## layered hexagonal (held flat) Al0.75Sc0.25N with P on 4.17% of the anion sites, stress-free, one quasi-random Al36Sc12P2N46 cell
r2SCAN+rVV10 results
average effective coordination number of Al: 4.3
average length of bonds to Al: 1.964 Å
average effective coordination number of Sc: 4.7
average length of bonds to Sc: 2.121 Å
average effective coordination number of N: 4.4
average length of bonds to N: 1.992 Å